Calculated properties

When an O atom (bonded to 4 Zn; 2.89 Å from the defect) at interstitial H (charge -1; as H on metal; nearest metals Zn at 1.7 Å, In at 2.0 Å, In at 2.8 Å, In at 3.0 Å and Zn at 3.1 Å) in amorphous In-Ga-Zn oxide (In:Ga:Zn = 5:1:6) is calculated with LAK on r2SCAN geometries (remark: such values missed their lab check; a learned potential made the glass; usually not the lowest form at this charge; the sign means little, as η is near 1), the electric quadrupole coupling constant C_Q of the O-17 nucleus is 0.63 MHz.
When an O atom (bonded to 3 In; 2.72 Å from the defect) at interstitial H (charge -1; as H on metal; nearest metals In at 2.0 Å, In at 2.0 Å, In at 2.8 Å, In at 2.9 Å and In at 3.0 Å) in amorphous In-Ga-Zn oxide (In:Ga:Zn = 3:1:1) is calculated with r²SCAN (remark: such values missed their lab check; a learned potential made the glass; usually not the lowest form at this charge; includes a lasting rearrangement of the glass), the electric quadrupole coupling constant C_Q of the O-17 nucleus is 5.69 MHz and the EFG asymmetry parameter η is 0.66.
We ran HSE06 on r2SCAN geometries on an O atom (bonded to 1 In, 1 Ga and 2 Zn; to 1 Ga and 2 Zn without the defect; 3.94 Å from the defect) at an O vacancy (charge 0; the missing O was bonded to 3 Ga; nearest metals Ga at 1.7 Å, Ga at 1.9 Å, Ga at 2.4 Å, Ga at 2.8 Å and Zn at 3.3 Å) in a-InGaZnO4 obtained at a quenching rate of 3 K ps⁻¹ (remark: such values missed their lab check; a learned potential made the glass; the sign means little, as η is near 1) and found that its electric quadrupole coupling constant C_Q of the O-17 nucleus is 2.27 MHz.
We ran HSE06 on r2SCAN geometries on an O atom (neighbours Ga at 1.78 Å (which has 4 O), Ga at 1.79 Å (5 O); 2.93 Å from the defect) at an O vacancy (charge 0; the missing O was bonded to 3 Ga; nearest metals Ga at 1.4 Å, Ga at 1.5 Å, Ga at 2.1 Å, Ga at 3.2 Å and Ga at 3.3 Å) in amorphous Ga-Zn oxide (Ga:Zn = 5:1) (remark: such values missed their lab check; a learned potential made the glass) and found that its electric quadrupole coupling constant C_Q of the O-17 nucleus is 5.77 MHz and its EFG asymmetry parameter η is 0.82.
We ran HSE06 on r2SCAN geometries on an O atom (bonded to 3 In at 2.11 to 2.19 Å) in amorphous In-Ga oxide (In:Ga = 3:1) (defect-free, quenched sample 3) (remark: such values missed their lab check; a learned potential made the glass) and found that its electric quadrupole coupling constant C_Q of the O-17 nucleus is 4.77 MHz.
When an O atom (bonded to 3 In and 1 Zn; 2.08 Å from the defect) at interstitial H (charge -1; as a hydroxyl; nearest metals Zn at 2.7 Å, In at 2.7 Å, In at 2.8 Å, Zn at 2.8 Å and In at 3.0 Å) in non-crystalline In-Zn oxide of metal composition In:Zn = 1:1 is calculated with r²SCAN (remark: such values missed their lab check; a learned potential made the glass; it may ionize in a larger cell; metals trap two of the electrons, and in HSE06 such forms are almost never as stable as charge +1; includes a lasting rearrangement of the glass), the electric quadrupole coupling constant C_Q of the O-17 nucleus is 1.90 MHz and the EFG asymmetry parameter η is 0.51.
When an O atom (bonded to 2 Ga and 1 Zn; 3.49 Å from the defect) at interstitial H (charge -1; as H on metal; nearest metals Ga at 1.6 Å, Ga at 2.5 Å, Zn at 2.8 Å, Zn at 2.9 Å and Zn at 3.4 Å) in amorphous phase of In-Ga-Zn-O with 1:3:2 cation stoichiometry is calculated with LAK on r2SCAN geometries (remark: such values missed their lab check; a learned potential made the glass; usually not the lowest form at this charge; includes a lasting rearrangement of the glass), the electric quadrupole coupling constant C_Q of the O-17 nucleus is -4.14 MHz.
We ran LAK on r2SCAN geometries on an O atom (bonded to 1 In, 1 Ga and 2 Zn at 1.91 to 2.25 Å) in amorphous phase of In-Ga-Zn-O with 4:2:3 cation stoichiometry (quenched, defect-free, sample ID 6) (remark: such values missed their lab check; a learned potential made the glass) and found that its electric quadrupole coupling constant C_Q of the O-17 nucleus is -2.58 MHz.
When an O atom (bonded to 2 In, 1 Ga and 1 Zn at 1.90 to 2.41 Å) in amorphous phase of In-Ga-Zn-O with 3:1:2 cation stoichiometry (quenched, defect-free, sample ID 1) is calculated with LAK on r2SCAN geometries (remark: such values missed their lab check; a learned potential made the glass), the electric quadrupole coupling constant C_Q of the O-17 nucleus is 3.34 MHz.
We ran HSE06 on r2SCAN geometries on an O atom (bonded to 2 In and 1 Ga; 3.92 Å from the defect) at interstitial H (charge -1; as a hydroxyl; nearest metals Zn at 2.4 Å, Ga at 2.5 Å, In at 2.7 Å, In at 2.7 Å and In at 2.7 Å) in amorphous phase of In-Ga-Zn-O with 2:1:3 cation stoichiometry (remark: such values missed their lab check; a learned potential made the glass; metals trap two of the electrons, and in HSE06 such forms are almost never as stable as charge +1; includes a lasting rearrangement of the glass) and found that its electric quadrupole coupling constant C_Q of the O-17 nucleus is 4.91 MHz.
We ran HSE06 on r2SCAN geometries on an O atom (bonded to 1 In, 1 Ga and 1 Zn; 1.74 Å from the defect) at interstitial H (charge -1; as a hydroxyl; nearest metals Zn at 2.5 Å, Ga at 2.5 Å, In at 2.8 Å, Zn at 2.8 Å and In at 3.0 Å) in amorphous In-Ga-Zn oxide (In:Ga:Zn = 2:2:1) (remark: such values missed their lab check; a learned potential made the glass; metals trap two of the electrons, and in HSE06 such forms are almost never as stable as charge +1) and found that its electric quadrupole coupling constant C_Q of the O-17 nucleus is -3.25 MHz.
When an O atom (bonded to 4 In and 1 Zn at 2.04 to 2.53 Å) in amorphous In-Zn oxide (In:Zn = 5:1) (defect-free, quenched sample 1) is calculated with LAK on r2SCAN geometries (remark: such values missed their lab check; a learned potential made the glass), the electric quadrupole coupling constant C_Q of the O-17 nucleus is 1.40 MHz.